We ran CCSD(T)//ωB97X-D3(BJ) on C3H5⁺ formation by electron-impact dissociative ionization of gas-phase Ru(allyl)Br(CO), e⁻ + Ru(allyl)Br(CO) → C3H5⁺ + RuBr(CO) + 2 e⁻ (remark: not checked against measurements; some of this molecule's thresholds have a large triples correction; a ground state's spin is unsure) and found that its thermochemical threshold at 0 K is 11.59 eV.

When an O atom (bonded to C) of intact adsorbed CoCp(CO)2 on GaN(10-10) (clean surface) (areal coverage of 1.01 per square nanometer) is calculated with r²SCAN on r²SCAN+rVV10 geometries, the Bader effective charge of oxygen in the ground state is -1.21 e, the Bader charge on O in the core-hole state, including the charge of the hole is -0.74 e and the number of electrons gained by the adsorbate on core-hole formation from Bader analysis, which overestimates the charge transfer is 0.32.

We ran RPBE on intragranular diffusion of Mg in bulk Cu (remark: the same calculation in r2SCAN missed its lab check) and found that its sum of migration energy and any defect formation energy is 1.54 eV.

We ran binary-encounter-Bethe (BEB) theory on G0W0 levels//ωB97X-D3(BJ) on gaseous InMe(NH2)2 (name: diamido(methyl)indium) (remark: not checked against measurements) and found that its peak position of the electron-impact ionization cross section is 76 eV.

When the reaction O-W(NtBu)2(NMe2)* + H2O → O-W(NtBu)(NHtBu)(NMe2)(OH)* (addition across a double bond; following O-H* + W(NtBu)2(NMe2)2 → O-W(NtBu)2(NMe2)* + HNMe2; the grafted W is bonded to one O of the surface) on SiO2(101) (α-cristobalite, 4.9 single silanols/nm²) (1.63 nm² supercell) is calculated with r²SCAN+rVV10, the Δμz (outward), adsorbed-product state minus pre-step surface is 0.03 e Å.

We ran r²SCAN+rVV10//rev-vdW-DF2 on the surface reaction SiBrCl2(a) → SiCl2(a) + Br(a) on the Si termination of HfSi(210) (unit cell axes b < c < a) (remark: not checked against measurements) and found that its reaction energy relative to isolated adsorbed species, without coadsorbate interactions is -0.27 eV.

When CH3CH2I adsorbed on Mo(110) precovered with 10.7 O per nm² (1.12 nm² cell) is calculated with rev-vdW-DF2 (remark: the layer has a lower arrangement that the search missed), the shortest interfacial I–Mo bond, adsorbate I to surface Mo is 2.89 angstrom, the carbon–hydrogen bond length in the adsorbate is 1.10 angstrom, the C-C bond length of the adsorbed species is 1.50 angstrom and the carbon–iodine bond length in the adsorbate is 2.27 angstrom.

We ran PBEsol on HSE06 geometries on a sulfur substitutional on nitrogen next to a zirconium substitutional on aluminum in wurtzite aluminum nitride (space group P63mc) (charge 0, spin 1, about C3v symmetry, nucleus: Zr with 4 N at 2.12 to 2.46 Å and 1 S at 2.43 Å, part of the defect and with the most spin) and found that its local spin population from Voronoi analysis is 0.928 electrons.

When wurtzite GaN doped with 16.7% In on the cation sites ((0001) film with εxx = εyy = -3% in the film plane, one Ga40In8N48 SQS supercell, all dipoles reversed together via the layered hexagonal structure) is calculated with HSE06 on r²SCAN+rVV10 geometries (remark: not checked against measurements), the ferroelectric switching barrier is 644.0 meV per formula unit.

When titanium monocarbide(211) surface (space group Fm-3m) (15.9 Å slab, relaxed in the 1×1 cell, a cut that shares one atomic plane's atoms between the two sides, with C outermost on one side and Ti on the other, on the side cut with C outermost, for the outermost C atom) is calculated with DFT (r2SCAN) (remark: may depend on the slab's thickness; r2SCAN probably overstates the clean faces' magnetism; the clean faces are a reconstruction, which may need heat to form), the outward displacement from the ideal bulk position is -0.32 angstrom, the magnitude of the lateral shift from the unrelaxed bulk position is 1.82 angstrom, the Bader charge is -0.77 e, the nearest-neighbor C-C distance is 1.286 angstrom and the on-site magnetic moment m is 0.00 μ_B.

When the reaction Ru(MeCp)2* → Ru(MeCp)* + (MeCp)* on Ru(0001) precovered with 7.5 CO per nm² (surface cell area 1.59 nm²) is calculated with rev-vdW-DF2 (remark: this method missed its lab check on clean surfaces' barriers; any barrier to entering the layer is left out), the transition-state energy relative to the gas-phase reactant is -0.28 eV.

When the aqueous oxidation of the Si-Si bond of SiF3-SiH(SiH3)2 (a cluster model of silicon) by H2O2 (3 further explicit waters, etchant at 1 mol/L, multistep oxidation) is calculated with PBE0-D3(BJ)/SMD//B3LYP-D4 (remark: this method missed its lab check), the largest free energy barrier at 25 °C measured from the reactants or any preceding minimum is 45.3 kJ/mol and the log10 of the pseudo-first-order Eyring rate constant per bond in s⁻¹ at 25 °C and 1 mol/L etchant is 4.9.

We ran ωB97M-V/C-PCM//B3LYP-D4 on the aqueous cleavage of the Sn-O bond of Sn(OH)3-OSn(OH)2CH3 (a cluster model of a tin-oxo resist) by water (model with 3 extra explicit waters, bond hydrolysis in pure water) (remark: this method missed its lab check; includes the metal's uptake of water; the metal may hold too few waters; forms with a further bridge, which can be much lower, were left out) and found that its product-complex free energy at 25 °C, referenced to the free reactants is -42.5 kJ/mol.

When the ClF3 + bare wurtzite ZnO(10-10) system (molecular adsorption, coverage 0.75 nm⁻²) is calculated with HSE06-D3//r²SCAN+rVV10 (remark: not checked against measurements; at best metastable, as a reacted form is lower in r2SCAN+rVV10), the adsorption energy (negative if bound) is -1.76 eV.

When a titanium substitutional on hafnium next to a nitrogen interstitial in monoclinic hafnium dioxide (charge +2, spin 1/2, about C1 symmetry, nucleus: Hf with 7 O at 2.03 to 2.29 Å and 1 N at 2.93 Å, 2.93 Å from the atom with the most spin) is calculated with r²SCAN on HSE06 geometries (remark: the isotropic part lacks core polarization), the isotropic hyperfine coupling constant of ¹⁷⁷Hf is 21.0 MHz and the dipolar ¹⁷⁷Hf hyperfine coupling constant T (A∥ = a_iso + 2T) is 1.42 MHz.

When interstitial O near the interface of amorphous HfO2 on amorphous InGaZn4O7 (0.1 Å into the amorphous HfO2 from interface 2, bonded to 1 O at charge +2, bonded to 2 Hf + 1 In at charge -2, Fermi level at the VBM of amorphous InGaZn4O7, against O2 molecules) is calculated with HISS (remark: one site in one model; the defect moves or rebonds away from this site; not converged with the cell's size; not checked against measurements), the formation energy (q = -2) is 5.15 eV.

We ran DFT (r2SCAN) on Ge on Si's site next to O on C's site in 4H-SiC (space group P63mc) (4H polytype, charge +2, on the C site with 4 Si at 1.88 to 1.90 Å and the Si site with 4 C at 1.89 to 1.90 Å) (remark: such values missed their lab check) and found that its initial-state C 1s core-level binding-energy shift relative to the perfect crystal, averaged over 3 atoms 2.4 Å from the defect center is 1.24 eV, its initial-state Si 2p core-level binding-energy shift relative to the perfect crystal, averaged over 3 atoms 2.5 Å from the defect center is 1.76 eV, its initial-state C 1s core-level binding-energy shift relative to the perfect crystal, averaged over 4 atoms 3.2 Å from the defect center is 0.97 eV, its initial-state C 1s core-level binding-energy shift relative to the perfect crystal, averaged over 3 atoms 3.9 Å from the defect center is 0.87 eV and its initial-state Si 2p core-level binding-energy shift relative to the perfect crystal, averaged over 3 atoms 3.9 Å from the defect center is 0.72 eV.

When an H atom (neighbours Zn at 1.77 Å (which has 4 O), Zn at 1.78 Å (4 O); nearest O at 2.58 and 2.59 Å) at interstitial H (charge -1; as H on metal; nearest metals Zn at 1.8 Å, Zn at 1.8 Å, Zn at 2.6 Å, Zn at 2.8 Å and Zn at 2.8 Å) in amorphous Ga-Zn oxide (Ga:Zn = 1:5) is calculated with LAK on r²SCAN geometries (remark: such values missed their lab check, which had only other elements; a learned potential made the glass; usually not the lowest form at this charge), the nuclear quadrupole coupling constant C_Q of ²H is 0.053 MHz and the electric field gradient asymmetry parameter is 0.10.

We ran RPBE//rev-vdW-DF2 on splitting of Ni(CO)3* into co-products Ni(CO)2* and CO* on the (111) face of nickel (remark: no saddle was found on the path) and found that its barrier along the proposed path, relative to the adsorbed reactant is 0.00 eV.

When the reaction SiF3-SiH2OH + F⁻ (Si-Si cleavage, aqueous, Si cluster model) (3 additional explicit H₂O, etchant at 1 mol L⁻¹, associative reaction path) is calculated with r²SCAN-D4/SMD//B3LYP-D4 (remark: this method missed its lab check), the largest free energy barrier at 25 °C measured from the reactants or any preceding minimum is 87.1 kJ/mol and the log10 of the pseudo-first-order Eyring rate constant per bond in s⁻¹ at 25 °C and 1 mol/L etchant is -2.5.

We ran LAK on r²SCAN geometries on an O atom (bonded to 1 In and 2 Ga; 3.56 Å from the defect) (the lower in coupling of 2 such) at an O vacancy holding two H (charge +2; as one H on metal and a hydroxyl; the missing O was bonded to 1 In, 1 Ga and 1 Zn; nearest metals Zn at 1.9 Å, Ga at 2.1 Å, In at 2.9 Å, Ga at 3.3 Å and Ga at 3.3 Å) in amorphous In-Ga-Zn-O (In:Ga:Zn = 1:2:1) (remark: such values missed their lab check; a learned potential made the glass; the sign means little, as η is near 1) and found that its ¹⁷O NMR quadrupolar coupling parameter C_Q is -3.49 MHz.

When substitutional Zn on Al sites at the (112)[1-10] symmetric tilt grain boundary of θ-phase CuAl2 (solute coverage of one atom per 0.83 nm²) is calculated with RPBE (remark: not checked against measurements; the fracture surfaces are metastable), the Rice-Wang embrittlement energy per solute atom, signed negative for embrittlers and positive for cohesion enhancers, solute at its lowest-energy site on either fracture surface is -0.37 eV.

When the removal of one surface atom as Ta(g) on (100) face of cubic TaN carrying 7.8 adsorbed oxygen atoms per nm², with no adsorbates beforehand (0.77 nm² surface cell) is calculated with rev-vdW-DF2//r²SCAN+rVV10 (remark: not checked against measurements; a rebuilt layer, which a real surface needn't reach; an upper bound; r2SCAN+rVV10's magnetism here may be an artefact; the starting surface has a lower form), the removal energy at the easiest site found, with any ligands taken from the surface is 10.12 eV.

We ran DFT (r2SCAN) on an In atom (with a share of the trapped electrons; neighbours O at 2.13, 2.18 and 2.29 Å; nearest metal Zn at 2.63 Å; 2.85 Å from the defect) at interstitial H (charge -1; as a hydroxyl; nearest metals Ga at 2.3 Å, Zn at 2.4 Å, In at 2.7 Å, Zn at 2.8 Å and In at 2.9 Å) in amorphous In-Ga-Zn-O (In:Ga:Zn = 5:1:3) (remark: not checked against measurements; a learned potential made the glass; it may ionize in a larger cell; metals trap two of the electrons, and in HSE06 such forms are almost never as stable as charge +1; includes a lasting rearrangement of the glass; without the cell's charged background, about 0.2 eV higher per unit of positive charge; with the core hole its sign may differ) and found that its initial-state In 1s binding energy relative to the average for indium in the defect-free film is 0.14 eV and its initial-state indium 1s core-electron binding energy minus that of the same atom without the defect is 0.09 eV.